compound & space group & functional & elastic Debye temperature θ$_D$ [K] \\
\hline
orthorhombic InAgTeSe & Pmm2 & MACE-MPA-0 (machine-learned potential) & 152.8 \\
InAl2N2P & P3m1 & GGA-PBEsol & 467.4 \\